First-principles data

Q: What does r2SCAN+U+rVV10 give for Fe2OCl4 (C2/c)?
A: The magnetic moment is 0.00 μB/atom.

Task: estimate the DFT-PBE result for FeGaNi6 (Fm-3m).
Answer: magnetic moment 0.70 μB/atom

Task: estimate the DFT-r2SCAN result for Ca2Mn3Sb2O12 (R-3) (remark: the magnetic order is undecided).
Answer: magnetic moment 0.00 μB/atom

Task: estimate the DFT-r2SCAN result for Ag2MnTe3 (Imm2).
Answer: magnetic moment 0.56 μB/atom